The reaction O-H* + MgCp2 → O-Mg(C5H5)* + CpH (first ligand exchange) on Ge(100) (2×1) dimer surface, one OH and one H per dimer, OH on the same-side atom of successive dimers (periodic surface cell, 1.28 nm²) was studied in ωB97M-V//r2SCAN+rVV10 (remark: not checked against measurements), where its adsorption energy before reaction (negative if bound) equals -1.15 eV, its reaction energy (from the separated reactants to the separated products) equals -0.61 eV, its reaction energy (from the separated reactants to the separated products, at the best site found) equals -0.74 eV, its reaction energy (from the separated reactants to the adsorbed products, before desorption) equals -1.00 eV and its desorption energy of the gaseous product equals 0.39 eV.
The etch step (*Si)3CH + NF2(g) → (*Si)3C• + NHF2(g) (NF2• taking H) on 4H-SiC(000-1), with one H on each top C atom (0.98 nm² cell) was studied in transition-state theory on RPBE//r2SCAN+rVV10 (remark: r2SCAN+rVV10 missed its lab check on barriers; on the hexagonally stacked one of this polytype's two terraces; semilocal DFT tends to lower or remove radicals' barriers; the products lie above the transition state), where its log10 of the rate of crossing the barrier in s⁻¹ (from the gas at 1 Torr, per free site, 25 °C) equals -13.2, its log10 of the rate of crossing the barrier in s⁻¹ (from the gas at 1 Torr, per free site, 250 °C) equals -6.4 and its log10 of the rate of crossing the barrier in s⁻¹ (from the gas at 1 Torr, per free site, 600 °C) equals -2.6.
Within HSE06 hybrid DFT, C on Si's site next to In on Si's site in diamond cubic Si (Fd-3m) (charge 0, spin 1/2, about Cs symmetry, nucleus: Si with 4 Si at 2.36 Å, 3.78 Å from the atom with the most spin, mean of 2 alike, the lower in isotropic coupling's size of 2 such) (remark: the cell is far too small for this state; the isotropic part lacks core polarization) is found to have an isotropic ²⁹Si hyperfine coupling a of -2.10 MHz and an axial ²⁹Si hyperfine coupling b (A∥ = a + 2b) of -2.31 MHz.
The band of the rock of NH2 bonded to Si (mixed with the Si-N stretch of NH2 bonded to Si; the higher in wavenumber of 2 such; 4 modes per cell) at the reacting site after the step N-H* + MoF6 → N-MoF5* + HF on β-Si3N4(0001) with 6.0 NH2 and 6.0 NH per nm² (1.5 nm² cell) was studied in r2SCAN+rVV10 (remark: such values missed their lab check in r2SCAN+rVV10; other bonds also changed, which the equation doesn't show; the product may have lower forms), where its harmonic wavenumber (intensity-weighted mean) equals 897 cm-1.
the reaction chd* → cyclo[CH2CHCHCHCHCH]* + H* on Ru(0001) precovered with 0.6 cymene per nm² (1.59 nm² cell, chd: 1,3-cyclohexadiene, cymene: p-cymene) was studied in harmonic transition-state theory on RPBE//rev-vdW-DF2 (remark: any barrier to entering the layer is left out; may be too fast, as any rise to the separated fragments isn't counted), where its log10 of the reaction probability per collision from the gas (300 °C, if the layer doesn't block it) equals -1.9.
Ag on Ti's site in amorphous Ru50Ti50 (mean over sites) was studied in RPBE on r2SCAN geometries (remark: not checked against measurements; a learned potential made the glass; only 1 site gave a value), where its substitution energy (against bulk Ag and bulk Ti) equals 1.69 eV.
scandium- and hydrogen-doped Hf$_{0.5}$Zr$_{0.5}$O$_2$ in the nonpolar Pbcn o-phase (3.12% of cation sites and 1.56% of anion sites, respectively) (fully relaxed, single Zr$_{16}$Hf$_{15}$ScO$_{63}$H SQS) was studied in r2SCAN meta-GGA (remark: not checked against measurements), where its shortest edge of the pseudocubic cell equals 4.949 Å, its middle edge of the pseudocubic cell equals 5.226 Å and its longest edge of the pseudocubic cell equals 5.725 Å.
Within PBEsol (partly with r2SCAN force constants) + T-matrix and Boltzmann transport, Sb$_\text{Zn}$ in zinc-blende ZnTe (charge state +1, free-carrier scattering neglected, defect concentration 1 × 10²⁰ cm⁻³) (remark: the same calculation in r2SCAN missed its lab check on dopants that give free carriers; the defect's scattering is probably a little low; from a small supercell, whose images affect the defect strongly) is found to have a lattice thermal conductivity at 200 K of 10.1 W/(m K), a lattice thermal conductivity at 400 K of 5.87 W/(m K) and a lattice thermal conductivity at 600 K of 4.11 W/(m K).
The band of the rock of CH3 bonded to N (mixed with the antisymmetric deformation of CH3 bonded to N; the highest in wavenumber of 3 such; 3 modes per cell) at the reacting site after the step Ge-O-H* + Hf(NMe2)4 → Ge-O-Hf(NMe2)3* + HNMe2 (earlier: GeCl4 binds at O-H and loses Cl as HCl, then H2O replaces the grafted group's Cl with OH, releasing HCl (three times)) on α-cristobalite SiO2(101) with 4.9 single silanols per nm² (1.6 nm² cell) was studied in rev-vdW-DF2 (remark: not checked against measurements; the product may have lower forms), where its infrared intensity (per cell, field normal to the surface) equals 19 km/mol.
the reaction Si3H8* + Cl* → SiH3SiH2SiH2* + HCl* on Si-terminated IrSi(011) (axes b < a < c) precovered with 7.6 Cl per nm² (cell cross-section 1.57 nm^2) was studied in rev-vdW-DF2 (remark: this method missed its lab check on clean surfaces' barriers; the layer rearranges into a higher form than its reference, and a lower one may exist; it binds differently on the clean surface; the clean surface's value is doubtful), where its energy of the transition state less that on the clean surface, both relative to the gas equals 2.44 eV.
2H-MoS$_2$ (P63/mmc) with 12.5% of the Mo atoms replaced by Zr (2.3×10²¹ cm⁻³) (layered bulk, neutral dopants in a periodic supercell, undoped r2SCAN+rVV10 lattice parameters, without SOC) was studied in r2SCAN on r2SCAN+rVV10 geometries (remark: not checked against measurements), where its shift of the valence band edge on doping (aligned at the host's cores) equals 0.322 eV, its spectral weight kept by the valence band edge equals 82 %, its share of the valence band edge on Zr equals 7.1 %, its shift of the conduction band edge on doping (aligned at the host's cores) equals 0.116 eV, its spectral weight kept by the conduction band edge equals 86 % and its share of the conduction band edge on Zr equals 0.9 %.
The Si$_\text{Al}$–Ca$_\text{Al}$ pair in wurtzite aluminum nitride (charge +1, spin 1/2, about C1 symmetry, nucleus: Al with 4 N at 1.86 to 1.94 Å, 1.94 Å from the atom with the most spin) was studied in r2SCAN on HSE06 geometries, where its quadrupole coupling eQVzz/h of ²⁷Al equals 8.52 MHz and its net spin on the atom (in its Voronoi cell) equals -0.003 electrons.